Computed values

NiPdO2 [R-3m]
functional: DFT-r2SCAN
average volume per atom: 10.7 Å³ per atom

HgCdTe2 [I-42d]
functional: DFT-r2SCAN
average volume per atom: 35.4 Å³ per atom

Y2SnS4 [R-3m]
functional: DFT-r2SCAN
average volume per atom: 26.1 Å³ per atom

Tb2Al [P63/mmc]
functional: DFT-PBEsol
average volume per atom: 25.5 Å³ per atom